Computed values

DFT (r2SCAN) run on Ag2MnS4Sn [I-42m] finished: magnitude of the spin contribution to the manganese magnetic moment in the presence of SOC = 4.20 μB
DFT (r2SCAN) run on C4Cr4U [I4/m] finished: magnitude of the spin contribution to the uranium magnetic moment in the presence of SOC = 1.23 μB
r2SCAN+U run on NiO10U3 [P-1] finished: magnitude of the spin contribution to the nickel magnetic moment in the presence of SOC = 1.69 μB
DFT (r2SCAN) run on Cu3O12Pt4Y [Im-3] finished: magnitude of the spin contribution to the copper magnetic moment in the presence of SOC = 0.54 μB, net spin moment with SOC = 2.14 μB per formula unit